Simulation summary

Crystal & Symmetry & System & Theory & Result \\
\hline
Ni3Ti-type Pt$_{3}$Ti & - & gold replacing platinum (site 1 of 2), 2.78% Au doping & r²SCAN & unit-cell parameter a 5.553 Å; unit-cell edge length c 9.062 Å; doped-site bond distance d$_{avg}$, averaged over the 12 nearest neighbours 2.802 Å; atomic volume change ΔΩ/Ω$_{0}$ 0.306 % \\
Ba$_{2}$Li$_{2}$S$_{5}$Zr & C2/m & - & HSE06 & unit-cell parameter a 13.62 Å; unit cell dimension b 4.012 Å; unit-cell edge length c 9.715 Å; theoretical density 3.841 g/cm3; nearest-neighbor distance averaged over all atoms 2.548 Å; conventional-cell β 118.4 ° \\
ScAs (scandium arsenide) & P6$_{3}$/mmc & titanium replacing scandium, 1/16 substitution & r²SCAN & unit-cell parameter a 3.851 Å; unit-cell edge length c 12.87 Å; doped-site bond distance d$_{avg}$, averaged over the 6 nearest neighbours 2.676 Å; atomic volume change ΔΩ/Ω$_{0}$ -1.243 % \\
CN$_{3}$Ti$_{3}$V & R3m & - & r²SCAN & unit-cell parameter a 2.981 Å; unit-cell edge length c 29.24 Å \\